{"compound": "rhombohedral La6Al7 intermetallic", "space_group": "R-3m", "method": "DFT-r2SCAN", "average DOS within approximately ±0.4 eV of the Fermi level [states/eV per atom]": 0.646}
{"compound": "orthorhombic TiMo intermetallic", "space_group": "Pmmn", "system": "neutral vacant Ti site (Va_Ti) (next to 8 Mo and 6 Ti), 32-site supercell, μ_Ti at the Ti-rich limit", "method": "DFT-r2SCAN", "E_f [eV]": 4.06}
{"compound": "ScZrSnC", "space_group": "P-3m1", "method": "DFT-r2SCAN", "lattice parameter a [Å]": 3.381, "unit cell dimension c [Å]": 14.68}
{"compound": "VRu3", "space_group": "P63/mmc", "system": "(10-10) surface, 4.7 Å film", "method": "PET-MAD-S 1.6 (machine-learned potential)", "surface energy γ [J/m2]": 2.71}